First-principles data

1. delta-Al3Ni2 in P-3m1, #164: DFT-LDA volume 13 Å³ per atom
2. GaAl5P6 (gallium aluminum phosphide) in P-4m2, #115, at a pressure of 4 GPa: r²SCAN-L volume 20 Å³ per atom
3. Mg2Nb2Zr in I4/mmm: r2SCAN meta-GGA formation energy 0.2 eV per atom
4. AlB3N3Sb in R3m, #160: MACE-MPA-0 (machine-learned potential) lowest optical phonon at the zone centre (negative if imaginary) 46.44 cm⁻¹
5. BaGaSi (barium gallium silicide) in P-6m2, #187, cell parameters taken from BaCuSi: r2SCAN meta-GGA resistivity times mean free path, ρλ (in the basal plane) 17.12 10⁻¹⁶ Ω m², resistivity times mean free path, ρλ (along c) 52.13 10⁻¹⁶ Ω m²
6. In2CdF4 (indium cadmium fluoride) in I4/mmm, #139, +3.6% isotropic strain within the (001) plane: rVV10 lowest optical phonon at the zone centre (negative if imaginary) 46.67 cm⁻¹
7. GaBAs2 in P-4m2, #115, at a pressure of 3 GPa: r²SCAN+D3(BJ) computed smallest direct gap 0.914 eV
8. vacancy-ordered double perovskite cesium hexabromozirconate in Fm-3m, #225: DFT (PBEsol) volume 35 Å³ per atom